According to rev-vdW-DF2, ordered GeS₀.₁₂₅Se₀.₅Te₀.₃₇₅ (Pm) has a computed E_g^dir of 0.472 eV.

According to DFT-PBEsol, TiGeC₂ (P6₃mc) (+1.6% biaxial strain in the (0001) plane) has a computed E_g^dir of 1.222 eV.